Computed values

DFT-PBE run on rhombohedral ordered Ga0.75Al0.25P0.75As0.25 [R3m], neutral P vacancy defect (site 2 of 3), supercell size: 32 atoms (remark: doubtful) finished: net spin magnetization integrated over the cell = 0.126 μ_B, max. atomic spin moment ms = 0.011 μ_B